DFT results

## Ba4HfTi3O12 (I4mm)
r²SCAN results
electrons per atom (filled shells, O 2p): 5.1
band centre from the valence band top (filled shells, O 2p): -2.04 eV

## cubic Ta6PtGa intermetallic (Pm-3)
r²SCAN results
electrons per atom (filled shells, Ga 4p): 2.5
band centre from the Fermi level (filled shells, Ga 4p): -3.46 eV

## orthorhombic HfPdAl intermetallic (Pnma)
r²SCAN results
electrons per atom (filled shells, Hf 5d): 2.9
band centre from the Fermi level (filled shells, Hf 5d): -2.38 eV
electrons per atom (filled shells, Pd 4d): 9.2
band centre from the Fermi level (filled shells, Pd 4d): -4.30 eV
electrons per atom (filled shells, Al 3p): 2.4
band centre from the Fermi level (filled shells, Al 3p): -3.05 eV

## Ba2HgCrO6 (P-1)
r²SCAN results
electrons per atom (filled shells, Ba 5p): 5.9
band centre from the valence band top (filled shells, Ba 5p): -10.89 eV
electrons per atom (filled shells, Hg 5d): 9.6
band centre from the valence band top (filled shells, Hg 5d): -5.85 eV
electrons per atom (filled shells, Cr 3d): 3.9
band centre from the valence band top (filled shells, Cr 3d): -4.96 eV

## tetragonal La5Pd2Al intermetallic (I4/mcm)
r²SCAN results
electrons per atom (filled shells, Al 3p): 2.2
band centre from the Fermi level (filled shells, Al 3p): -1.20 eV

## tetragonal SrCa2MgPd intermetallic (P4/mmm)
r²SCAN results
electrons per atom (filled shells, Pd 4d): 9.7
band centre from the Fermi level (filled shells, Pd 4d): -3.20 eV

## tetragonal CaMgB12 (calcium magnesium boride) (P4/mmm)
r²SCAN results
electrons per atom (filled shells, B 2p): 2.6
band centre from the valence band top (filled shells, B 2p): -4.77 eV

## triclinic KTl2MnCl6 (potassium thallium manganese chloride) (P-1)
r2SCAN+U+rVV10 results
electrons per atom (filled shells, K 3p): 6.0
band centre from the valence band top (filled shells, K 3p): -11.87 eV
electrons per atom (filled shells, Tl 6s): 1.9
band centre from the valence band top (filled shells, Tl 6s): -2.96 eV
electrons per atom (filled shells, Tl 6p): 0.7
electrons per atom (filled shells, Mn 3d): 5.0

## Ti3Ta2Al2 (R-3m)
r²SCAN results
electrons per atom (filled shells, Ti 3d): 2.9
band centre from the Fermi level (filled shells, Ti 3d): -1.41 eV
electrons per atom (filled shells, Ta 5d): 4.1
band centre from the Fermi level (filled shells, Ta 5d): -1.67 eV
electrons per atom (filled shells, Al 3p): 2.5
band centre from the Fermi level (filled shells, Al 3p): -2.47 eV

## orthorhombic MgAg5Zn2Ga intermetallic (Cmc2_1)
r²SCAN results
electrons per atom (filled shells, Ag 4d): 9.8
band centre from the Fermi level (filled shells, Ag 4d): -5.17 eV
electrons per atom (filled shells, Zn 3d): 10
band centre from the Fermi level (filled shells, Zn 3d): -7.61 eV
electrons per atom (filled shells, Ga 4s): 1.5
band centre from the Fermi level (filled shells, Ga 4s): -6.31 eV

## monoclinic FrH5I2O6F4 (P2_1/c)
r²SCAN results
electrons per atom (filled shells, F 2p): 5.6
band centre from the valence band top (filled shells, F 2p): -3.02 eV

## Ba3Pt3Ga (C2/m)
r²SCAN results
electrons per atom (filled shells, Ba 5p): 6.0
band centre from the Fermi level (filled shells, Ba 5p): -13.84 eV
electrons per atom (filled shells, Pt 5d): 9.3
band centre from the Fermi level (filled shells, Pt 5d): -2.79 eV
electrons per atom (filled shells, Ga 4s): 1.5
band centre from the Fermi level (filled shells, Ga 4s): -6.46 eV

## MgNiAl5 (P4/mmm)
r²SCAN results
electrons per atom (filled shells, Ni 3d): 8.9
band centre from the Fermi level (filled shells, Ni 3d): -2.89 eV
electrons per atom (filled shells, Al 3p): 2.3
band centre from the Fermi level (filled shells, Al 3p): -3.97 eV

## rhombohedral CsLi6BiO6 (cesium lithium bismuth oxide) (R-3m)
r²SCAN results
electrons per atom (filled shells, Cs 5p): 5.9
band centre from the valence band top (filled shells, Cs 5p): -7.03 eV
electrons per atom (filled shells, Bi 6s): 1.0
band centre from the valence band top (filled shells, Bi 6s): -8.21 eV
electrons per atom (filled shells, Bi 6p): 1.2
band centre from the valence band top (filled shells, Bi 6p): -3.28 eV

## GdY15O24 (C2)
r²SCAN results
electrons per atom (filled shells, O 2p): 4.9
band centre from the valence band top (filled shells, O 2p): -1.43 eV

## rhombohedral Ba6RhPtAu2 intermetallic (R3)
r²SCAN results
electrons per atom (filled shells, Au 5d): 9.9
band centre from the Fermi level (filled shells, Au 5d): -4.69 eV

## rhombohedral Ba2IrPdGa6 intermetallic (R-3m)
r²SCAN results
electrons per atom (filled shells, Ga 4s): 1.2
band centre from the Fermi level (filled shells, Ga 4s): -6.56 eV
electrons per atom (filled shells, Ga 4p): 2.3
band centre from the Fermi level (filled shells, Ga 4p): -3.19 eV

## C9H10NO12Tb (P-1)
r2SCAN+rVV10 results
electrons per atom (filled shells, C 2p): 2.2
band centre from the valence band top (filled shells, C 2p): -5.21 eV
electrons per atom (filled shells, O 2p): 4.8
band centre from the valence band top (filled shells, O 2p): -3.07 eV

## monoclinic C7H6N4S3 (P2_1)
r2SCAN+rVV10 results
electrons per atom (filled shells, C 2p): 2.6
band centre from the valence band top (filled shells, C 2p): -6.34 eV
electrons per atom (filled shells, H 1s): 0.6
band centre from the valence band top (filled shells, H 1s): -6.00 eV
electrons per atom (filled shells, N 2p): 3.3
band centre from the valence band top (filled shells, N 2p): -5.29 eV

## orthorhombic HfGa2Al8 intermetallic (Immm)
r²SCAN results
electrons per atom (filled shells, Hf 5d): 3.6
band centre from the Fermi level (filled shells, Hf 5d): -2.32 eV
electrons per atom (filled shells, Ga 4s): 1.1
band centre from the Fermi level (filled shells, Ga 4s): -5.97 eV
electrons per atom (filled shells, Ga 4p): 2.0
band centre from the Fermi level (filled shells, Ga 4p): -3.80 eV

## hexagonal Am3Bi intermetallic (P6_3/mmc)
r2SCAN+rVV10 results
electrons per atom (filled shells, Am 6d): 1.8
band centre from the Fermi level (filled shells, Am 6d): -2.03 eV
electrons per atom (filled shells, Am 5f): 6.7
band centre from the Fermi level (filled shells, Am 5f): -1.00 eV
electrons per atom (filled shells, Bi 6s): 1.4
band centre from the Fermi level (filled shells, Bi 6s): -11.22 eV

## tetragonal LaCoGeSi2 (I4mm)
r²SCAN results
electrons per atom (filled shells, La 5d): 2.4
band centre from the Fermi level (filled shells, La 5d): -3.45 eV
electrons per atom (filled shells, La 4f): 0.2
band centre from the Fermi level (filled shells, La 4f): -1.90 eV
electrons per atom (filled shells, Co 3d): 8.0
band centre from the Fermi level (filled shells, Co 3d): -2.02 eV

## monoclinic Y8CoSn2 intermetallic (C2/m)
r²SCAN results
electrons per atom (filled shells, Sn 5p): 3.2
band centre from the Fermi level (filled shells, Sn 5p): -2.18 eV

## rhombohedral Cd3NpO6 (cadmium neptunium oxide) (R-3)
r2SCAN+U results
electrons per atom (filled shells, Cd 4d): 9.9
band centre from the valence band top (filled shells, Cd 4d): -6.38 eV
electrons per atom (filled shells, Np 6d): 1.7
band centre from the valence band top (filled shells, Np 6d): -3.39 eV
electrons per atom (filled shells, Np 5f): 3.6
band centre from the valence band top (filled shells, Np 5f): -1.31 eV

## monoclinic Bi2NiScO6 (bismuth nickel scandium oxide) (Pc)
r2SCAN+U results
electrons per atom (filled shells, Sc 3d): 1.2
band centre from the valence band top (filled shells, Sc 3d): -3.35 eV
electrons per atom (filled shells, O 2p): 5.0
band centre from the valence band top (filled shells, O 2p): -2.87 eV

## cubic potassium cadmium fluoride
r²SCAN results
electrons per atom (filled shells, K 3p): 6.0
band centre from the valence band top (filled shells, K 3p): -11.41 eV
electrons per atom (filled shells, Cd 4d): 9.9
band centre from the valence band top (filled shells, Cd 4d): -5.20 eV
electrons per atom (filled shells, F 2p): 5.8
band centre from the valence band top (filled shells, F 2p): -2.20 eV

## tetragonal CsNaSe (cesium sodium selenide) (P4/nmm)
r2SCAN+rVV10 results
electrons per atom (filled shells, Cs 5p): 5.9
band centre from the valence band top (filled shells, Cs 5p): -8.37 eV
electrons per atom (filled shells, Se 4p): 5.4
band centre from the valence band top (filled shells, Se 4p): -0.61 eV

## orthorhombic RaLaZnAmO5 (Fmmm)
r²SCAN results
electrons per atom (filled shells, Am 6d): 1.2
band centre from the valence band top (filled shells, Am 6d): -3.73 eV
electrons per atom (filled shells, Am 5f): 6.2
band centre from the valence band top (filled shells, Am 5f): -0.77 eV
electrons per atom (filled shells, O 2p): 5.0
band centre from the valence band top (filled shells, O 2p): -3.12 eV

## tetragonal Y5Pd2Bi intermetallic (I4/mcm)
r²SCAN results
electrons per atom (filled shells, Bi 6p): 3.8
band centre from the Fermi level (filled shells, Bi 6p): -3.09 eV

## Ba4InNb3O12 (Im-3m)
r²SCAN results
electrons per atom (filled shells, Nb 4d): 2.8
band centre from the Fermi level (filled shells, Nb 4d): -5.64 eV
electrons per atom (filled shells, O 2p): 5.0
band centre from the Fermi level (filled shells, O 2p): -5.23 eV

## PbB12H12 (P31c)
r²SCAN results
electrons per atom (filled shells, H 1s): 0.9
band centre from the valence band top (filled shells, H 1s): -2.59 eV

## triclinic Tl2GeSe3 (P-1)
r2SCAN+rVV10 results
electrons per atom (filled shells, Se 4p): 4.4
band centre from the valence band top (filled shells, Se 4p): -2.25 eV